Cu2CdSnO4 (space group P-3m1), +0.8% biaxial strain in the (11-20) plane by DFT (r2SCAN) -> length of lattice vector a 3.422 angstrom, lattice parameter c 11.64 angstrom, ρ_calc 5.993 g/cm3, average nearest-neighbor distance 1.912 angstrom, shortest Sn–X distance (X in the first shell) 2.205 angstrom, longest Sn–X distance (X = first-shell neighbor) 2.220 angstrom
AlGa2N3 (space group P3m1, No. 156), P3m1 ordering, 33% unlike pairs by DFT (LDA) -> length of lattice vector a 3.130 angstrom, lattice parameter c 15.24 angstrom, ρ_calc 5.352 g/cm3, average nearest-neighbor distance 1.902 angstrom
Ni3Pt (space group C2/m, No. 12), uniaxial strain ∥ [001]: +0.5% by DFT (PBE) -> length of lattice vector a 8.953 angstrom, cell parameter along the b axis 5.157 angstrom, lattice parameter c 4.490 angstrom, ρ_calc 12.59 g/cm3, average nearest-neighbor distance 2.536 angstrom, shortest Ni–X distance (X in the first shell) 2.527 angstrom
Mn2YEr2Ge2 (space group Pbcm, No. 57) by DFT (PBE) -> length of lattice vector a 5.898 angstrom, cell parameter along the b axis 7.565 angstrom, lattice parameter c 13.00 angstrom